DFT results

formula; symmetry; system; functional; result; experiment
Bi4Ga2In3; #12; -; r2SCAN+rVV10; density of electronic states at εF 0.43 per eV per atom; -
RhPt3Sn; Cmcm; -; r²SCAN; "average net Bader charge per Rh atom -0.09 e; average net Bader charge per Pt atom -0.35 e; average net Bader charge per Sn atom 1.16 e"; -
Ca2OTe; #129; -; r²SCAN; "modulus of rigidity 20.1 GPa; elastic modulus (E) 53.9 GPa; ν 0.34; theoretical density 4.05 g cm⁻³; hydrostatic bulk modulus 55.8 GPa; AU 14"; -
BaCuS2O8; #2; -; r2SCAN+U; "average Bader volume of Ba 23.6 Å^3; average Bader volume of Cu 9.2 Å^3; average Bader volume of S 3.5 Å^3; average Bader volume of O 14.1 Å^3"; -
GaAg3Ca4; #25; -; r²SCAN; "unscreened free-electron (Drude) plasma energy 3.55 eV; lowest principal unscreened plasma frequency 3.00 eV; lowest plasmon energy ħω_pl 10.34 eV; Q_LSP (−ε′/ε″) at 633 nm 0.95; αs (opaque sample) 31 %; visible transmittance T_vis at a film thickness of 10 nm 42 %"; -
CrMg6N5; #193; -; r²SCAN; volume per atom 12 A^3/atom; -
Bi2CdCaCs2; #115; -; r2SCAN+rVV10; "theoretical direct gap Eg^dir 0.69 eV; theoretical band-gap energy (incl. SOC) 0.15 eV"; -
V2ZnS4; #46; -; r²SCAN; "log-log slope of magnetic moment versus volume 0.30; hydrostatic bulk modulus 93.9 GPa"; -
InY4; #12; -; r²SCAN; In magnetic moment -0.06 Bohr magnetons; -
InAg5Te6; #12; -; r2SCAN+rVV10; "EF-referenced center of mass of the occupied Te 5s partial DOS -11.28 eV; 5p orbital population per Te atom (occupied states) 4.5; EF-referenced center of mass of the occupied Te 5p partial DOS -2.78 eV"; -
NiHfCl6; P-31c; -; r2SCAN+U+rVV10; effective hole mass parallel to the ab plane 5.4 m0; -
Li4O3H3I; #11; -; r²SCAN; E_f -1.6 eV atom⁻¹; -
Mg(NH3)2Cl2 (diamminemagnesium chloride); #12; -; r2SCAN+rVV10; "electron mass parallel to the b-axis 0.41 m0; effective electron mass at 4° to the a direction 0.42 m0; electron effective mass at 4° from the normal to the ab plane 0.43 m0"; -
TiO2 (titanium(IV) oxide); #12; -; r²SCAN; "energy above the convex hull 48 meV/atom; cohesive energy (E_coh) 6.73 eV atom⁻¹; theoretical density 4.03 g cm⁻³"; TiO2 (phase not stated): cohesive energy 456 kcal/mol (total bonding energy per mole of formula units), density 4 g/cm³
SbO5P; #15; -; r²SCAN; "elastic tensor component C11 132 GPa; elastic tensor component C12 86.0 GPa; elastic tensor component C13 60.3 GPa; elastic tensor component C22 157 GPa; elastic tensor component C23 54.0 GPa; elastic tensor component C33 244 GPa"; -
AgFe4Zr; #216; -; r2SCAN + spin-orbit coupling; "Zr orbital magnetic moment (spin quantization axis along a) -0.019 Bohr magnetons; Fe orbital magnetic moment (spin quantization axis along a) 0.037 Bohr magnetons; Ag orbital magnetic moment (spin quantization axis along a) -0.012 Bohr magnetons"; -
Sr3Co2TaO9; C2; -; r2SCAN+U; "elastic tensor component C11 268 GPa; elastic tensor component C12 81.8 GPa; elastic tensor component C13 80.8 GPa; elastic tensor component C22 264 GPa; elastic tensor component C23 83.3 GPa; elastic tensor component C33 279 GPa"; -
PdAg2Au3; Fddd; -; r²SCAN; "volume-specific absorption cross-section σ_abs/V of a small sphere in H₂O (400–700 nm) 27 μm²/μm³; volume-specific absorption cross-section σ_abs/V of a small sphere in H₂O (700–1350 nm) 4.1 μm²/μm³"; -
SrBa3Sb2O9; #2; -; r²SCAN; energy offset between the first and second valence bands 0.00 eV; -
SnMnNb6; #200; tin-119 Mössbauer spectra; r²SCAN; "isomer shift (IS) at the Sn site relative to CaSnO3 or SnO2 1.45 mm/s; quadrupolar splitting for Sn 0.00 mm/s"; -
C13H9CdN5S5; #2; -; r2SCAN+rVV10 shifted to the HSE06 gap; "n(589 nm) at 33° from the a axis 1.82; refractive index at 35° from [001] at a wavelength of 589 nm 1.97; RI at 589 nm (vibration direction 38° from b) 2.08"; -
ZnHgS2; #31; -; r²SCAN; incompressibility 67 GPa; -
TaCuS3; #62; -; r²SCAN; "me* (DOS) 2.8 m0; 300 K effective density of conduction-band states NC 1.2e+20 per cm³; energy of the next conduction band above the lowest one 0.00 eV; hole effective mass 1.6 m0; density of states effective mass of holes 3.4 m0; valence band effective density of states Nv at 300 K 1.6e+20 per cm³"; -
Ga2Pd4Sc3; #12; -; r²SCAN; "volume-specific absorption cross-section σ_abs/V of a small sphere in H₂O (400–700 nm) 19 μm²/μm³; volume-specific absorption cross-section σ_abs/V of a small sphere in H₂O (700–1350 nm) 5.8 μm²/μm³"; -